Simulation summary

clean Co(0001), surface Co atom (bonded to 9 Co, and to S of the adsorbate; 0.1 Å above the adsorbate-free surface's top heavy atom; one of 2 alike) beside the adsorbed product of the step EtSH → SEt* + H* (EtSH dissociates at a bond to H), surface concentration Γ = 1.19 nm⁻²
functional: PBEsol ΔSCF on r2SCAN+rVV10 geometries
remark: its lab check passed, but had no case like this; the product may have lower forms; about the mean of a spin-split line
core-level Co 2p3/2 binding-energy shift (relative to the substrate's own line): -0.17 eV

amorphous InGaZnO₄ (a-InGaZnO₄), In atom (neighbours O at 2.06, 2.09, 2.12 and 2.22 Å; H at 1.82 Å; nearest metal In at 3.20 Å; 1.82 Å from the defect) at an O vacancy holding two H (charge 0; as one H on metal and a hydroxyl; the missing O was bonded to 3 In; nearest metals In at 2.0 Å, In at 2.1 Å, In at 2.3 Å, Zn at 3.0 Å and Zn at 3.2 Å)
functional: HSE06 on r2SCAN geometries
remark: such values missed their lab check, which had only other elements; a learned potential made the glass; it may ionize in a larger cell; includes a lasting rearrangement of the glass
quadrupole coupling C_Q of ¹¹⁵In: -103 MHz
field-gradient asymmetry η: 0.67

silicon (100)-(2×1) with a single fluorine on each dimer atom, etch step (*Si)GeF3 + *Si-F → *Si + *Si + GeF4(g) (GeF4 leaving, with a neighbour's F; once the site has reacted with 2 F2; Ge in place of the reacting Si atom), surface area of 1.18 nm² per cell
functional: rev-vdW-DF2//r2SCAN+rVV10
remark: r2SCAN+rVV10 missed its lab check on desorption
reaction energy (to the separated products): 2.16 eV
desorption energy of the gaseous product: 0.38 eV

Zr (zirconium) (space group P6₃/mmc, #194), N–vacancy complex, N coordinated by 5 Zr
functional: PBEsol on rescaled r2SCAN geometries
remark: not checked against measurements; a site further from the vacancy may bind it more
binding energy of interstitial N to the vacancy (positive if they attract, without zero-point energy): -0.55 eV
binding energy of interstitial N to the vacancy (positive if they attract, with zero-point energy from r2SCAN): -0.54 eV

amorphous In-Ga mixed oxide with a molar In-to-Ga ratio of 1:1, O atom (neighbours Ga at 1.86 Å (which has 5 O), Ga at 1.86 Å (4 O), In at 2.26 Å (6 O), In at 2.53 Å (7 O)), defect-free quenched configuration #4, spectral broadening 1 eV, measured ZnO peak used as the energy calibration standard
functional: r2SCAN with a full core hole
remark: not checked against measurements; a learned potential made the glass
peak cross-section of the O K-edge absorption (1st of 3 peaks): 1.11 Mb
peak cross-section of the O K-edge absorption (2nd of 3 peaks): 1.00 Mb
peak cross-section of the O K-edge absorption (3rd of 3 peaks): 0.58 Mb

Pt_6 on clean tetragonal W₂N(001) (β-Mo₂N structure)
functional: DFT-PBEsol
remark: the surface is metastable, as it has a lower form; the same calculation in r2SCAN+rVV10 missed its lab check; reactions weren't searched for, so a lower one may exist
energy of a form that breaks surface bonds, relative to the lowest intact form: -0.07 eV

bare alpha-Al₂O₃ (0001), C atom (bonded to H, 2 C and Pt; one of 3 alike) of intact adsorbed Pt(MeCp)Me3, surface concentration Γ = 0.73 nm⁻²
functional: r2SCAN on r2SCAN+rVV10 geometries
Bader charge of C (ground state): -0.05 e
Bader charge of C (with the core hole, counting its charge): -1.21 e
adsorbate's gain of Bader electrons with the core hole (which overstates the charge transfer): 0.08
range of the initial-state C 1s shifts over the like atoms (highest less lowest): 0.35 eV

initially bare Si0.5Ge0.5(100), with buckled dimers (p(2×2)), after adsorbing 3.3 F per nm², surface area of 1.23 nm² per cell
functional: r2SCAN+rVV10
remark: one random arrangement of the alloy; this method missed its lab check on level shifts
highest occupied level of the slab's upper half (relative to vacuum): -5.92 eV
lowest unoccupied level of the slab's upper half (relative to vacuum): -5.37 eV

gaseous SnCl(OH)3, name: chlorotrihydroxotin
functional: ωB97M-V//ωB97X-D3(BJ)
O 2p share of the orbital emptied by vertical ionization: 89 %
Cl 3p share of the orbital emptied by vertical ionization: 10 %
root-mean-square radius of the orbital emptied by vertical ionization: 1.9 Å

single gas-phase pair of neutral Cd and Ba atoms, lowest-energy spin-unrestricted solution found
functional: scalar-relativistic r2SCAN
net number of unpaired spins (0.9 Å apart): 2
net number of unpaired spins (1 Å apart): 2
net number of unpaired spins (1.1 Å apart): 2
net number of unpaired spins (1.2 Å apart): 2
net number of unpaired spins (1.3 Å apart): 2
net number of unpaired spins (1.4 Å apart): 2

one Ta atom on free-standing monolayer 1H-WS2 with two S vacancies, one in each face and as close as they can be
functional: r2SCAN+rVV10
remark: this method missed its lab check
binding energy (at its deepest site, against the free atom, positive if bound): 5.85 eV
energy relative to the free atom (at the transition state for passing through): -1.70 eV
energy relative to bulk Ta (at its deepest site): 2.46 eV
energy relative to bulk Ta (at the transition state for passing through): 6.61 eV
energy relative to an adatom on the pristine sheet (at its deepest site): -3.49 eV
energy relative to an adatom on the pristine sheet (at the transition state for passing through): 0.65 eV

gas-phase silylation Ti(N(CH3)2)3Cp + Si2H6 → Ti(N(CH3)2)2(SiH3)Cp + SiH3N(CH3)2
functional: transition-state theory with Eckart tunneling on r2SCAN-D4//ωB97X-D3(BJ)
remark: not checked against measurements
log10 of the rate constant in cm³ molecule⁻¹ s⁻¹ (100 °C, high-pressure limit): -36.2
log10 of the rate constant in cm³ molecule⁻¹ s⁻¹ (200 °C, high-pressure limit): -32.3
log10 of the rate constant in cm³ molecule⁻¹ s⁻¹ (300 °C, high-pressure limit): -29.8
log10 of the rate constant in cm³ molecule⁻¹ s⁻¹ (400 °C, high-pressure limit): -27.9

SiH₂CH₂CHCH₂/PtSi(011), Si-terminated, axes b < a < c
functional: rev-vdW-DF2
remark: this method missed its lab check
formation energy (against CH4(g), SiH4(g) and H2(g)): 1.01 eV

amorphous SiBCN with 8 at.% H (Si₂₈B₂₄N₅₄C₈H₁₀ model), reaction B-N + NH3 → B-NH2 + H-N of one molecule with one B-N bond, one B–N bond (1.46 Å) chosen for a low-lying TS, with 1 N and 2 C around the attacked B, and 1 B and 2 Si around the leaving N, whose other bonds lie at 98° and 130° to it
functional: rev-vdW-DF2 on r2SCAN+rVV10 geometries
remark: not checked against measurements; the glass is a bond-switching model; this glass's gap and easiest reactions may be those of defects
energy of the molecule beside the bond before it reacts (relative to the free gas and the empty glass): -1.21 eV

gaseous RhOI⁺, quartet, cation of: iodooxorhodium
functional: ωB97X-D3(BJ)
remark: a ground state's spin is unsure
Rh-O distance: 1.654 Å
Rh-I distance: 2.487 Å
I-Rh-O angle: 102 degrees

HfZrO₄ (hafnium zirconate) (space group Pc, #7), pair made of a hafnium-site vacancy and tungsten replacing hafnium (V_Hf–W_Hf), chemically ordered alloy, most stable configuration at every charge state
functional: DFT-r2SCAN
remark: not checked against measurements
relaxation volume (charge -2, Fermi level at the valence band top): 3.7 Å³
relaxation volume (charge -2, Fermi level at the conduction band bottom): -0.5 Å³
slope of the formation energy with tensile biaxial strain in the (001) plane (charge -2, Fermi level at the valence band top): -29 meV/%
slope of the formation energy with tensile strain under uniaxial stress along [100] (charge -2, Fermi level at the valence band top): 15 meV/%

unsupported (011) nanosheet comprising 8 cationic layers of m-HfO₂ (P21/c), after adsorption of 3 H₂O per 37 Å² on each of the two surfaces
functional: PBEsol on r2SCAN+rVV10 geometries
remark: the same calculation in r2SCAN+rVV10 missed its lab check
surface energy (mean of both faces, relative to the crystal and free H2O at 0 K): -0.26 J/m2
energy change from the bare film (per H2O taken up, negative if favorable): -1.471 eV

adsorbed CH₃NCO on Cu(111)
functional: optB88-vdW//rev-vdW-DF2
remark: the same calculation in rev-vdW-DF2 missed its lab check
adsorption energy (negative if bound): -0.42 eV
formation energy (against CH4(g), NH3(g), H2O(g) and H2(g)): 3.16 eV

gas-phase dissociative electron attachment e⁻ + tBuCHO → CH3C(CH2)(CH3)CHO⁻ (rearranged) + H, parent molecule: 2,2-dimethylpropanal
functional: B2GP-PLYP-D3(BJ)//ωB97X-D3(BJ)
remark: not checked against measurements
thermochemical threshold energy at 0 K: 3.25 eV

the gas-phase reaction Cu(P(CH3)3)Cp → CuCp + P(CH3)3
functional: a collision-limit estimate on ωB97M-V//PBE0-D3(BJ) with Lindemann falloff
remark: not checked against measurements; unsure, as CCSD(T) disagrees
log10 of an upper bound on the rate constant in s⁻¹ (300 °C, in 100 Pa of N2): 0.0

clean W(110), reaction Hf(OiPr)4 → Hf(OiPr)3* + OiPr* (Hf(OiPr)4 = tetraisopropoxohafnium) at a full inhibitor layer of aniline (bound by aniline → C6H6N* + ½ H2; 2.0 per nm²), less one molecule per cell,, A = 1.48 nm² per cell
functional: optB88-vdW//r2SCAN+rVV10
remark: not checked against measurements; an unconfirmed saddle
transition-state energy (relative to the separated reactants): -2.44 eV
activation barrier (from the adsorbed state): 0.60 eV
shift of the transition-state energy by the inhibitor (inhibited less uninhibited surface, each at its best site): 0.62 eV

gaseous Si(NMe2)(OMe)2, name: (dimethylamido)dimethoxosilicon
functional: ωB97M-V without VV10//ωB97X-D3(BJ)
dipole moment: 1.10 D

bare NiSi(010), in the setting Pnma, whose b is the shortest axis, Si atom (bonded to 2 H and I, and to Si of the surface) of intact adsorbed SiH2I2, coverage 0.89 per nm²
functional: RPBE ΔSCF on r2SCAN+rVV10 geometries
remark: its lab check passed, but had no case like this; the thin slab distorts; the surface is metastable, as it has a lower form; partly dissociated, with a bond stretched by over 18%; at best metastable, as a reacted form is lower
core-level Si 2p3/2 binding energy (from the Fermi level, calibrated to one measured line): 100.41 eV
core-level Si 2p3/2 binding-energy shift (relative to the substrate's own line): 0.73 eV

fragmentation of Ni(111)-bound BN(C(CH₃)(NCH₃))(CH₃) into adsorbed atomic boron and adsorbed N,N'-dimethylacetamidinate (Me-amd), Me-amd: N,N'-dimethylacetamidinate
functional: r2SCAN+rVV10//rev-vdW-DF2
remark: the same calculation in rev-vdW-DF2 missed its lab check
activation barrier from the adsorbed reactant: 1.65 eV

RhCl₂(ads) → RhCl(ads) + Cl(ads) on the Rh(111) surface
functional: rev-vdW-DF2
remark: this method puts whole depositions too far uphill
reaction energy (each species adsorbed separately): 0.17 eV

gas-phase dissociative electron attachment e⁻ + SeHEt → SeH⁻ + C2H5
functional: CCSD(T)//ωB97X-D3(BJ)
remark: not checked against measurements
thermochemical threshold energy at 0 K: 0.49 eV

aqueous half-reaction [AsO2(OH)2]⁻ + 2 H⁺ + 2 e⁻ ⇌ [AsO(OH)2]⁻ + H2O
functional: ωB97M-V/SMD//B3LYP-D4 with 12 explicit outer waters plus a DLPNO-CCSD(T) correction found without them
remark: the method's mean absolute error on like measurements is 0.09 V
standard reduction potential vs SHE: 0.30 V

aqueous-phase [Ce(NH₃)(H₂O)₈]3+, tricapped trigonal prismatic, doublet
functional: B3LYP-D4/C-PCM with no outer waters
bond length from Ce to ammonia: 2.654 Å
shortest bond length from Ce to water: 2.579 Å
longest bond length from Ce to water: 2.637 Å

butanal adsorbed on bare TiN(100), intact molecule, surface coverage 0.86 nm^-2
functional: rev-vdW-DF2
shortest bond from adsorbate O to surface Ti: 1.84 Å

clean Ru(0001), reaction Ru(EtCp)(dmpd) → C14H19Ru* + H* (by C-H scission; Ru(EtCp)(dmpd) = (2,4-dimethylpentadienyl)(ethylcyclopentadienyl)ruthenium) at a full inhibitor layer of butylphosphonic acid (bound by BuPO3H2 → PC4H10O3* + ½ H2; 5.7 per nm²), less one molecule per cell,, A = 1.57 nm² per cell
functional: optB88-vdW//r2SCAN+rVV10
remark: not checked against measurements; a higher saddle may lie on the way; an unconfirmed saddle; the reference layer relaxed to a lower form
transition-state energy (relative to the separated reactants): 2.43 eV
activation barrier (from the adsorbed state): 3.19 eV
shift of the transition-state energy by the inhibitor (inhibited less uninhibited surface, each at its best site): 3.48 eV

single Cr atom on free-standing ML 1T-TiS₂ with a top-bottom S vacancy pair at the shortest possible separation
functional: RPBE on r2SCAN+rVV10 geometries
remark: not checked against measurements; the empty opening is metastable; assumes that the spin changes freely
barrier to pass through the sheet from where it lands: 1.22 eV

SiGe (F-43m) with Tl on 6.25% of the Si sites (1.5×10²¹ cm⁻³), ordered alloy, periodic array of neutral dopants, at the undoped r2SCAN lattice, no spin-orbit coupling
functional: DFT-r2SCAN
remark: not checked against measurements
number of free holes per dopant: 1